- MoSi2-type Au$_{2}$Al, Pt substitutional on Al, sublattice concentration 1/9: BLYP (remark: doubtful: it includes the strain energy of another functional's geometry) ΔE$_{sub}$ 1.2 eV
- orthorhombic Ba4 Ge1 Zn3 (Pmm2), Sn substitutional on Ge, sublattice concentration 1/4: DFT-LDA (remark: doubtful: it includes the strain energy of another functional's geometry) ΔE$_{sub}$ 0.0 eV